{"formula": "O interstitial in amorphous In-Ga-Zn-O (In:Ga:Zn = 2:3:1)", "case": "charge -1, with O bonded to In at 2.23 Å, In at 2.45 Å, In at 2.50 Å", "xc": "r²SCAN", "remark": "a learned potential made the glass", "atoms-in-molecules (AIM) charge on that oxygen atom [e]": -0.82}
{"formula": "interstitial O in amorphous In-Ga-Zn oxide (In:Ga:Zn = 5:1:6)", "case": "charge -1, with O bonded to Zn at 2.03 Å, In at 2.18 Å", "xc": "r²SCAN", "remark": "a learned potential made the glass", "atoms-in-molecules (AIM) charge on that oxygen atom [e]": -0.90}